First-principles data

crystal & symmetry & theory & result \\
\hline
CdZnSe2 & P-4m2 & r2SCAN meta-GGA & density 5.44 g/cm³; energy above competing phases 15 meV/atom; cohesive energy 2.69 eV/atom \\
NiAs-type NiBi & - & r2SCAN meta-GGA & density 11.55 g/cm³; energy above competing phases 31 meV/atom; cohesive energy 3.42 eV/atom; states at Fermi level 0.63 per eV per atom \\